Formula & Symmetry & Case & Theory & Result & lab value \\
\hline
Zr2SbN2 & P63/mmc & - & r2SCAN & density 6.54 g/cm³; energy above competing phases 101 meV/atom; cohesive energy 6.16 eV/atom; states at Fermi level 0.27 per eV per atom & - \\
Cr$_2$Te$_4$Zr & C2/m, No. 12 & - & r2SCAN+rVV10 & density 6.37 g/cm³; energy above competing phases 35 meV/atom; cohesive energy 4.00 eV/atom; states at Fermi level 0.37 per eV per atom & - \\
Cu$_{16}$MoO$_{32}$Y$_7$ & C2, No. 5 & - & r2SCAN+U & density 6.23 g/cm³; energy above competing phases 38 meV/atom & - \\
BaIrMg & P4/nmm, No. 129 & - & r2SCAN & density 7.73 g/cm³; energy above competing phases 59 meV/atom; cohesive energy 3.88 eV/atom; states at Fermi level 0.53 per eV per atom & - \\
Si$_6$Tl & R-3m, No. 166 & ISPIN = 1 & r2SCAN+rVV10 & density 4.08 g/cm³; cohesive energy 4.39 eV/atom; states at Fermi level 0.07 per eV per atom & - \\
Ir$_3$P$_2$SiZr$_3$ & Pnma, No. 62 & - & r2SCAN & density 11.14 g/cm³; energy above competing phases -10 meV/atom; cohesive energy 6.79 eV/atom; states at Fermi level 0.39 per eV per atom & - \\
GeW$_7$ & P4/nmm, No. 129 & - & r2SCAN & density 17.96 g/cm³; energy above competing phases 31 meV/atom; cohesive energy 7.43 eV/atom; states at Fermi level 0.35 per eV per atom & - \\
orthorhombic Ba$_2$O$_4$Si & - & - & r2SCAN & density 5.44 g/cm³; energy above competing phases -76 meV/atom; cohesive energy 6.14 eV/atom & density = 5.4 g/cm³ \\
Cd$_4$Mg$_{11}$Te$_{16}$Tl$_2$ & Cm, No. 8 & - & r2SCAN & density 4.63 g/cm³; energy above competing phases 42 meV/atom; cohesive energy 2.76 eV/atom & - \\
I$_7$NbSc$_6$Te$_7$ & P321, No. 150 & - & r2SCAN+D4 & density 4.82 g/cm³; energy above competing phases 92 meV/atom & - \\
Ba$_{15}$CdCu$_8$O$_{48}$W$_8$ & P-4m2, No. 115 & - & r2SCAN+U & density 7.60 g/cm³; energy above competing phases 29 meV/atom & - \\
AlGa$_3$N$_4$ & Pmn2$_1$, No. 31 & - & r2SCAN & density 5.45 g/cm³; energy above competing phases 2 meV/atom; cohesive energy 4.80 eV/atom & - \\
La$_2$LiO$_2$ & I4/mmm, No. 139 & - & r2SCAN & density 4.41 g/cm³; cohesive energy 5.46 eV/atom; states at Fermi level 0.365 per eV per atom & - \\
BaBi$_2$Ga$_6$Ir$_8$ & P4/mmm, No. 123 & - & r2SCAN & density 13.92 g/cm³; energy above competing phases 52 meV/atom; cohesive energy 5.14 eV/atom; states at Fermi level 0.18 per eV per atom & - \\
IrO$_{12}$Sc$_6$ & R-3, No. 148 & - & r2SCAN & density 5.06 g/cm³; energy above competing phases 4 meV/atom; cohesive energy 6.63 eV/atom & - \\
ClMgSbSr & R-3m, No. 166 & - & r2SCAN+rVV10 & density 3.82 g/cm³; energy above competing phases 16 meV/atom; cohesive energy 3.63 eV/atom & - \\